Calculated properties

r²SCAN + transition-state theory predicts that missing oxygen atom in an amorphous InGaZnO4 network quenched at 270 K/ps (168-atom sample no. 8) (remark: a learned potential made the glass; not checked against measurements; corrected for the glass's own relaxation) has an effective activation energy of defect diffusion, charge state +2, 100 to 400 °C of 1.24 eV and a log10 of the Arrhenius prefactor of the diffusivity in cm²/s for charge +2 between 100 and 400 °C of -2.0.